DFT results

Within TPSS, the hafnium molybdenum nitride Hf2MoN3 (space group #164) is found to have a DOS near E_F (about ±0.2 eV) of 0.457 states/eV per atom.